DFT results

When ordered LaPSe<sub>0.5</sub>S<sub>0.5</sub> (space group Pnma) is calculated with HSE06 hybrid DFT, the theoretical E<sub>gap</sub> is 0.91 eV. When Pd<sub>3</sub>Te<sub>2</sub> (space group Cmcm) is calculated with PBEsol+DMFT, the theoretical E<sub>gap</sub> is 0.00 eV. We ran SCAN+rVV10 on the (10-10) face of Al (aluminium) (space group R-3m) (10.7 Å thick layer) and found that its theoretical E<sub>gap</sub> is 0.00 eV. Measurements on bulk Al (Fm-3m) find a band gap of 0 eV (a metal, no gap). When the (010) face of NbW (space group Cmmm) (4.5 Å thick layer) is calculated with HSE06 hybrid DFT, the theoretical E<sub>gap</sub> is 0.00 eV. We ran HISS on a (11-20) film of Gd2O3 (about 7 Å thick) and found that its theoretical E<sub>gap</sub> is 4.29 eV. We ran DFT (PBEsol) on DyTl (space group Pm-3m) and found that its theoretical E<sub>gap</sub> is 0.00 eV. When ordered Mg<sub>0.5</sub>Zn<sub>0.25</sub>Cd<sub>0.25</sub>S<sub>0.25</sub>Se<sub>0.75</sub> (space group Cm) is calculated with PBEsol0, the theoretical E<sub>gap</sub> is 3.11 eV. When a (110) slab of WRh<sub>8</sub> (~11 Å thick ({100} of the parent cubic lattice), outermost Rh replaced by Co) is calculated with HSE06 hybrid DFT, the theoretical E<sub>gap</sub> is 0.00 eV.